DFT results

r²SCAN run on InAu (space group Pm-3m) finished: near-Fermi-level density of states (DOS, window half-width ≈ 0.4 eV) = 0.382 states/eV per atom, mixing energy relative to Au and In in the Im-3m structure = -134.5 meV/atom
r²SCAN run on W2PdPt5 (space group C222) finished: D_calc = 19.82 g cm⁻³, avg. NN distance rNN = 2.743 Å, a = 5.491 Å, b = 8.052 Å, lattice constant c = 5.495 Å, average nearest-neighbor distance around Pd (CN = 12) = 2.779 Å
BEEF-vdW run on ScSi2NbO8 (space group I-4) finished: calculated maximum bandgap in the neighbourhood of the Fermi energy = 2.848 eV, calculated gap between the highest occupied and lowest unoccupied levels = 2.848 eV
GGA-PBEsol run on MgCd3Sc6Ag2 (space group I4mm) finished: longitudinal acoustic velocity (polycrystalline average) = 4.675 km/s, transverse sound velocity vt of the polycrystalline aggregate = 2.536 km/s, Debye temperature derived from elastic moduli = 306.8 K
AK13 run on Cs2Ba3Cu2Sb2S10 (space group P-1), substitutional Sn on the Sb site, 1/4 substitution finished: total magnetization of the cell = 0.995 Bohr magnetons, max. atomic spin moment ms = 0.168 Bohr magnetons
r²SCAN run on orthorhombic calcium zirconium oxide(001) surface (space group Pnma), t_film = 8.3 Å finished: ionization potential (IP) = 6.10 eV
r²SCAN run on InSnSb (space group R3m) finished: a = 4.286 Å, lattice constant c = 33.75 Å
GGA-PBEsol run on Hf2V2C3 (space group C2/m) finished: wavenumber of the lowest-lying optical phonon at the Brillouin zone centre (negative if imaginary) = 141.4 cm⁻¹